Compound	Space group	Case	Method	Result
AgBrCl	P2$_1$/m	[010] axis strained uniaxially by -1%	HSE06+D3(BJ)	computed band gap 0.00 eV
antiperovskite Gd$_3$AlC	-	-3.6% (001) biaxial strain, out-of-plane dimension fixed	HSE06 hybrid DFT	density of states within about 0.2 eV of the Fermi level 0.284 states/eV per atom; spin polarisation near the Fermi level -6.50 %; largest spin moment on one atom 7.031 μB; energy relative to the unstrained cell 42.25 meV/atom; mean in-plane stress, positive in tension -8.318 GPa
Ti$_6$Li$_2$ZnSn$_3$	C2/m	-	DFT (PBEsol)	bulk modulus 100 GPa
HgZnCdSe$_3$	Cc	[010] axis strained uniaxially by +1%	Stillinger-Weber (force field)	volume 26.2 Å³ per atom